First-principles data

At the DFT (PBEsol) level, CaAl2SnO6 in R32 (at 10 GPa) shows a mean electron mass of 0.32 m_e.